r2SCAN+rVV10 predicts that Ac2HgS4 (space group #12) has a field gradient Vzz (Hg) of -69.3 ×10²¹ V/m², a field gradient's asymmetry (Hg) of 0.00, a quadrupole coupling size (Hg) of 649 MHz and a highest NQR line (Hg) of 324 MHz.